Simulation summary

compound	symmetry	case	theory	remark	formation energy E_f [eV]
H2 O6 P2 Zr1	-	neutral V_P in a sheet, relative to the pure elements, supercell of 33 atoms	MACE-MPA-0 (machine-learned potential)	-	7.4
ZrSiS	P4/nmm	neutral S vacancy, 24-atom cell, from the pure elements	revPBE	doubtful: it includes the strain energy of another functional's geometry	3.0